Calculated properties

HSE06 on r2SCAN+rVV10 geometries predicts that HfO2:(Ta,N) in the polar Pca2₁ phase, 12.5% cation-site Ta and 6.25% anion-site N (0 GPa, one Hf28Ta4O60N4 quasirandom supercell, spatially uniform +P to −P switching, cross-plane oxygen motion through Pbcm) (remark: not checked against measurements) has an energy barrier for polarization reversal of 174.9 meV per formula unit.
ωB97X-D3(BJ) gives gaseous SiH3(OiPr)⁺ (doublet, cation of: isopropoxysilane) a widest H–Si–O angle of 104 deg.
ωB97X-D3(BJ) predicts that the vapor-phase conversion of BCl3 and BH3 into BHCl2 and BH2Cl by exchange of ligands has a TS entropy at 298 K and 1 bar relative to separated reactants (singlet pathway, step 1 of 2) of -131.5 J/(mol K) and a ΔZPE‡ relative to separated reactants (singlet path, step 1 of 2) of 9.2 kJ mol⁻¹.
PBEsol on rescaled r2SCAN geometries gives the Si_Al + O_i defect complex in Al (No. 225) (separated by 4.41 Å, 1 host atom adjacent to both, 4 Al around O, 108-site supercell) (remark: not checked against measurements; takes r2SCAN's k-mesh correction, which is too large for this functional) an E_b (positive if bound) of -0.001 eV.
optB88-vdW//rev-vdW-DF2 predicts that ZrCl (R-3m) (remark: not checked against measurements) has an E_form of -1.49 eV per atom. As measured, ZrCl (R-3m) has a formation enthalpy of -63 kcal/mol (single crystal, 298.15 K).
DFT-r2SCAN gives a vacancy of B next to interstitial H in BN (F-43m) (charge -2) (remark: such values missed their lab check) a N 1s initial-state CLS (binding-energy scale, perfect-crystal reference) of one atom at a distance of 1.4 Å from the defect centre of -1.46 eV and an initial-state contribution to the N 1s XPS binding-energy shift from the pristine crystal, averaged over 3 atoms 1.8 Å from the defect centre of -3.61 eV.
HSE06 on r2SCAN geometries gives an O atom (bonded to 4 In at 2.11 to 2.29 Å) in amorphous In-Zn oxide (In:Zn = 2:1) (defect-free, quenched sample 2) (remark: such values missed their lab check; a learned potential made the glass) a ¹⁷O quadrupole coupling C_Q (eQV_zz/h) of -1.84 MHz.
RPBE//rev-vdW-DF2 gives the reaction CH3CH(CH3)NC(CH3)N* → CH3C(CH3)NC(CH3)N* + H* on Co/Si-terminated CoSi(100) (remark: not checked against measurements) a ΔE of reaction with adsorbates at infinite separation of 0.34 eV.
PBEsol on r2SCAN geometries gives an extra Ru atom in organosilicate glass (SiCOH) with one methyl group to three Si (charge 0, mean over cells) (remark: not checked against measurements; the glass is a bond-switching model; a saddle is unconfirmed; a lower path may be missing) a barrier to diffuse 10 Å from its lowest-energy site of 2.06 eV.
DFT-r2SCAN predicts that Al_Hf in the Pt(111)/a-HfO2/Pt(111) stack (N = 9.9×10¹³ cm⁻², a-HfO2 site coordinated to 7 O, 9.0 Å from the electrode's outermost plane at interface 2) (remark: one site in one model; the defect moves or rebonds away from this site; includes a wider rearrangement of the stack; not checked against measurements) has a defect formation energy, Fermi level at that of the electrode, fcc Al and hcp Hf references of 4.02 eV.
DFT-r2SCAN predicts that SiGe (F-43m) with Sn on 6.25% of the Ge sites (1.5×10²¹ cm⁻³) (ordered alloy, periodic array of neutral dopants, at the undoped r2SCAN lattice, no spin-orbit coupling) (remark: not checked against measurements) has an rms electron–defect scattering matrix element of the dopant multiplied by supercell volume Ω, for q = 1.13 Å⁻¹ at 0.07 eV from the conduction band edge of 17 eV Å³.
DFT-r2SCAN gives an N dangling bond (backed by two Si) near the interface of Si3N4 on the polar faces of GaN (5.5 Å into the amorphous Si3N4 from interface 1, the Ga face, (0001), of GaN against Si3N4, total charge 0, reaction: N• + H2 → N-H + H) (remark: one path at one site in one model; the released atom ends up bonded, not free; not checked against measurements) an activation energy of the reverse reaction of 1.07 eV.
ωB97X-D3(BJ) predicts that gaseous SnMe2Br⁻ (singlet, anion of: bromodimethyltin) has a Hirshfeld charge of the tin atom of 0.01 e, a Hirshfeld partial charge on each Me ligand of -0.29 e and a Hirshfeld charge of the bromine atom of -0.43 e.
rev-vdW-DF2 gives the β-Mo2N(001) surface reaction MoCl5(ad) + H(ad) → MoCl4(ad) + HCl(ad) (Mo/N termination) (remark: this method missed its lab check; only an estimate, as no saddle converged; further bonds break past the saddle) an activation energy relative to the separately adsorbed reactants of 1.72 eV.
LC-ωPBE-D3(BJ)/SMD//B3LYP-D4 with no outer waters and a literature proton hydration energy gives [HfF(OH)(H2O)5]²⁺(aq) ⇌ [HfF(OH)2(H2O)4]⁺(aq) + H⁺(aq) (remark: the same calculation in ωB97M-V/SMD missed its lab check; the method's mean absolute error on like measurements is 4.1 log units) an ionisation constant pKa at 25 °C of 1.4.
scalar-relativistic r2SCAN predicts that an isolated system of one neutral neon atom and one neutral germanium atom (most stable electronic state found) has a gap from the lowest to the next electron configuration found with the atoms 2.4 Å apart of 0.56 eV and a gap from the lowest to the next electron configuration found with the atoms 2.6 Å apart of 0.35 eV.
DD-PBE0 on HSE06 geometries gives a Si-on-N antisite defect neighboring a N vacancy defect in β-Si3N4 (No. 176) (charge -3, spin 1/2, on the N site with 3 Si at a mean 1.74 Å and the N site with 3 Si at a mean 1.74 Å, about C1 symmetry, nucleus: Si with 4 N at 1.69 to 1.75 Å, 5.23 Å from the atom with the most spin) (remark: the isotropic part lacks core polarization) a ²⁹Si a_iso of -50.2 MHz and a silicon-29 dipolar hyperfine coupling constant (A∥ − A_iso)/2 of -2.21 MHz.
DFT-PBEsol gives adsorbed H* on the (110) facet of Mo (No. 229) (H line density of one atom per 8.1 Å of ledge, unreconstructed vicinal (5 4 -1) face with ledges along [1-11] and terraces 11.5 Å across) (remark: not checked against measurements; the binding is too near zero to tell its sign) an E_terrace − E_step (total energies at the most stable site of each kind, positive if the step is preferred) of 0.03 eV, a change in step formation energy per unit length when H moves from a terrace site to a step site of -3 meV/Å, a base-10 logarithm of the occupation of the most favourable step site relative to the most favourable terrace site (dilute Boltzmann approximation, 25 °C) of 0.4, a base-10 logarithm of the occupation of the most favourable step site relative to the most favourable terrace site (dilute Boltzmann approximation, 200 °C) of 0.3 and a base-10 logarithm of the occupation of the most favourable step site relative to the most favourable terrace site (dilute Boltzmann approximation, 400 °C) of 0.2.
DFT-r2SCAN gives layered hexagonal (held flat) GaN with Y on 16.7% of the cation sites (clamped to the wurtzite phase's (0001) plane at -1% biaxial strain, one quasi-random Ga40Y8N48 cell) (remark: not checked against measurements) a ΔE relative to the wurtzite film of 478.5 meV per formula unit.
DD-RSH-CAM gives F on N's site in Si2CN4 (Aea2) (on the 8b site with 1 C neighbours at a mean 1.21 Å) (remark: a further charge may be stable; the carriers may be the host's own; a charge may not be stable) a highest stable charge state of 2 e.
r2SCAN+rVV10 predicts that a cluster of 3 Cu atoms on α-cristobalite SiO2(101) terminated by 2.4 OSi(CH3)3 and 2.4 OH groups per square nanometer (no reaction with the surface) (remark: this method missed its lab check; may include a change of the surface itself; an atom lies within the surface; the flat form isn't level) has an energy of the heaped or upright form less the flat-lying form of -0.29 eV.
r2SCAN+rVV10 predicts that B-doped zinc-blende GaN (2.08% of cations replaced) (relaxed lattice parameters and positions (zero stress), one Ga47BN48 SQS, no configurational averaging) has an effective coordination number of gallium of 4.0, a mean interatomic distance from Ga to its bonded neighbors of 1.943 Å, an effective coordination number of boron of 4.0, a mean interatomic distance from B to its bonded neighbors of 1.656 Å, an effective coordination number of nitrogen of 3.9 and a mean interatomic distance from N to its bonded neighbors of 1.930 Å.
DFT-HSE06 predicts that a Si dangling bond (backed by three N) near the interface of SiO2 on Si3N4 (6.8 Å into the a-Si3N4 from interface 1) (remark: one site in one model; a metastable level; the glass itself may hold the carrier; a nearby site is lower; a lower state of another sort isn't counted; this method missed its lab check) has a (+1/0) charge transition level above the a-Si3N4 VBM of 3.66 eV, a conduction band minimum of amorphous Si3N4 minus the (+1/0) charge transition level of 0.78 eV, a (+1/0) charge transition level above the a-SiO2 VBM of 6.07 eV and a conduction band minimum of amorphous SiO2 minus the (+1/0) charge transition level of 1.40 eV.
DFT-r2SCAN predicts that an O atom (of a hydroxyl; neighbours Zn at 2.02 Å (which has 5 O), In at 2.29 Å (5 O), In at 2.34 Å (4 O); H at 0.985 Å; 0.99 Å from the defect) at interstitial H (charge -1; as a hydroxyl; nearest metals Zn at 2.4 Å, In at 2.5 Å, In at 2.5 Å, In at 2.6 Å and In at 2.9 Å) in amorphous oxide with a metal composition of In:Ga:Zn = 2:3:1 (remark: not checked against measurements; a learned potential made the glass; metals trap two of the electrons, and in HSE06 such forms are almost never as stable as charge +1; includes a lasting rearrangement of the glass; without the cell's charged background, about 0.2 eV higher per unit of positive charge; with the core hole its sign may differ) has an initial-state oxygen 1s core-electron binding energy minus its mean value in the film without defects of -0.04 eV and an initial-state chemical shift of the O 1s XPS binding energy from the same atom's defect-free value of 0.41 eV.